Calculated properties

With DFT (PBE), we obtain for the (112̄0) face of lithium copper aluminum arsenide (Li₂CuAlAs₂) in R3m, #160 (6.2 Å thick layer) (remark: doubtful) an electronic density of states near the Fermi level (within about 0.2 eV) of 0.104 states/eV per atom.

Calculations on AlGaPAs in Cm, #8 with rSCAN (remark: doubtful: it includes the strain energy of another functional's geometry) yield a heat of formation of -0.57 eV/atom.

With DFT (PBEsol), we obtain for Mg₃ZnCd₂S₃Se₃ in P31m, #157 a bulk elastic modulus of 56 GPa.

Calculations on the (100) face of intermetallic NbW in Cmmm, #65 (9.6 Å thick layer) with DFT (PBEsol) yield a surface energy of 3.68 J m⁻².